r2SCAN predicts that S1 Sc4 Se5 [C2/m] has a theoretical energy band gap of 0.00 eV. HSE06 predicts that CaAl2P2 [P63/mmc] has a theoretical energy band gap of 0.85 eV. r2SCAN gives Y17Ga6CmO36 [Cm] a theoretical energy band gap of 3.24 eV. r2SCAN+rVV10 predicts that La2Se3 [I-42d] has a theoretical energy band gap of 1.87 eV. In experiments on La2Se3 (I-43d), the band gap is 2.3 eV.